crystal	space group	functional	remark	mixing enthalpy with respect to Pm Sn2Ge2Se3Te and Pm Sn2Ge2S3Te [meV per atom]
Sn2Ge2Se2STe	Pm	PET-MAD-S 1.6 (machine-learned potential)	doubtful: it includes the strain energy of another functional's geometry	-1.254